DFT results

Calculations on scandium replacing gallium paired with a vacancy of nitrogen at the 180-degree domain wall on (21-30) in wurtzite GaN (IDB* domain wall, kink-to-kink distance 2½ cells, step carried by the kinks already present, charge +1, two-site defect at (0.333, 0.667, 0) and (0.333, 0.667, -0.5) of the nonpolar parent unit cell, planar defect density of 1 per 87 Å² of wall) with PBEsol on r²SCAN+rVV10 geometries (remark: not checked against measurements; uncorrected for its images' field, which can attract the wall) yield a barrier for the wall to step through the defect (easier direction) of 0.523 eV, a barrier for the wall to step through the defect (harder direction) of 0.525 eV, a highest overall climb for the wall to pass the defect (easier direction) of 1.505 eV and a highest overall climb for the wall to pass the defect (harder direction) of 1.533 eV.
With LDA on r²SCAN+rVV10 geometries, we obtain for H substituting for O at the 180° domain wall on (010) in ferroelectric orthorhombic (Pca2_1) HfO2 (tetragonal mode preserved across the wall, polar layers in registry, charge state +1, defect at (0.25, 0.75, 0.25) in the nonpolar parent cell, 3-fold coordinated O site, one defect per 53 Å² of wall, wall motion with O remaining inside its cation tetrahedron) (remark: not checked against measurements; uncorrected for its images' field, which can attract the wall) a barrier for the wall to step through the defect (easier direction) of 0.079 eV, a barrier for the wall to step through the defect (harder direction) of 0.079 eV, a highest overall climb for the wall to pass the defect (easier direction) of 0.255 eV and a highest overall climb for the wall to pass the defect (harder direction) of 0.255 eV.
Calculations on Si in place of Hf at the 180° domain wall on (010) in polar orthorhombic (Pca21) HfO2 (with the tetragonal pattern reversed and the polar layers in register, which is locally Pbca, charge 0, defect at (0, 0, 0) of the non-polar parent's cell, one defect per 106 Å² of wall, wall moving with oxygen crossing the cation plane) with r²SCAN+rVV10 (remark: not checked against measurements) yield a barrier for the wall to step through the defect (easier direction) of 1.004 eV, a barrier for the wall to step through the defect (harder direction) of 1.423 eV, a highest overall climb for the wall to pass the defect (easier direction) of 1.863 eV, a highest overall climb for the wall to pass the defect (harder direction) of 1.870 eV and a barrier for the same area of wall without the defect of 1.570 eV.
With LDA on r²SCAN+rVV10 geometries, we obtain for a missing O atom at the (010) 180° domain wall of ferroelectric orthorhombic HfO2 (space group Pca2₁) (Pbca-type wall (tetragonal X_2⁻ mode changes sign, polar layers in register), net charge +1, defect at fractional position (0.25, 0.25, 0.25) of the nonpolar parent, O site with CN = 4, wall area 53 Å² per defect, wall migration by the shift-across path (O crosses the cation plane)) (remark: not checked against measurements; uncorrected for its images' field, which can attract the wall) a barrier for the wall to step through the defect (easier direction) of 1.006 eV, a barrier for the wall to step through the defect (harder direction) of 1.029 eV, a highest overall climb for the wall to pass the defect (easier direction) of 1.048 eV and a highest overall climb for the wall to pass the defect (harder direction) of 1.048 eV.